RPBE gives Cl substituting for Si at the Σ9 (221)[1-10] symmetric tilt grain boundary in fluorite CoSi2 (one solute atom per 1.27 nm²) (remark: not checked against measurements) a min E_seg vs. substitutional solute in bulk CoSi2 (E_seg < 0: segregation favored) of -0.80 eV.
r2SCAN predicts that Zn replacing Si at the coincidence-lattice interface between Si-terminated CoSi2(111) and β-Si3N4(0001) (most compressed Si site substituted (one solute per 0.49 nm²), 4:1 commensurate cells, misorientation 0°, Si3N4 strains -1.2% and -1.2%) (remark: not checked against measurements; an idealized interface, with no sites tried inside the Si3N4; depends on the coverage, as the cell is narrow) has an energy of the segregated solute minus that of the solute on a substitutional site in bulk CoSi2 of 0.07 eV.
r2SCAN gives Cl substituting for Co at the coincidence interface of Si-terminated CoSi2(111) with N-terminated WC-type TaN(0001) (Co-site substitutional solute 1.9 Å off the interface plane, 1 solute per 0.86 nm², 7:12 surface-cell ratio, 10.9° in-plane rotation, TaN under -2.2% and -2.2% strain) (remark: not checked against measurements; an idealized interface, with no sites tried inside the TaN; a lower structure may exist; the clean interface may be only metastable) an energy of the segregated solute minus that of the solute on a substitutional site in bulk CoSi2 of -1.44 eV.